Compound, Symmetry, Functional, Result
Mg6GaSn2, Immm, r²SCAN, 5p-projected electron count per Sn site in the occupied bands 4.5; normalized first moment of the occupied Sn 5p projected density of states about EF -2.09 eV
FePt12Zn3 intermetallic, No. 123, r²SCAN, formation enthalpy -0.35 eV/atom